We ran transition-state theory on HSE06-D3(BJ)//r2SCAN+rVV10 with a CCSD(T) cluster correction on the etch step (*O)SiF3 + HF(g) + NH3(g) → *OH + NH3(g) + SiF4(g) (HF breaking the last Si-O back bond, with NH3 as the proton's relay; once the site has reacted with 1 HF) on fluorine-terminated (0001) surface of α-quartz SiO2 (9.7 F atoms per nm²) (simulation cell of 1.44 nm²) (remark: r2SCAN+rVV10 missed its lab check on barriers; a barrierless path may exist) and found that its log10(k/s⁻¹) at 25 °C, from an intermediate is 0.7, its log10(k/s⁻¹) at 250 °C, from an intermediate is 5.7 and its log10(k/s⁻¹) at 600 °C, from an intermediate is 8.4.